Calculated properties

Formula & Space group & System & experiment & Functional & Result \\
\hline
Sc₂TiZn₃ & P4/mmm & - & - & r²SCAN & heat of formation -0.34 eV atom⁻¹ \\
TiPt₅P & P4/mmm & - & - & BEEF-vdW & density of states N(E) averaged over approximately EF ± 0.4 eV 0.645 states/eV per atom \\
SrGe2I6 & C2/m & sheet, 2 layers & - & vdW-DF2 & calculated minimum direct band gap 2.423 eV \\
L10 titanium monoaluminide & - & - & TiAl (tetragonal P4/mmm): a = 2.826, c = 4.074 Å (phase in multiphase Dy-doped Ti-Al alloy, XRD Rietveld refinement) & r²SCAN & lattice parameter a 2.815 Å; lattice parameter c 4.054 Å \\